Calculated properties

[r²SCAN+rVV10, for the best-conducting or the mean polarisation] ZrMo3 (Pm-3n): Epl of the lowest plasmon mode (best-conducting or average polarization) = 11.14 eV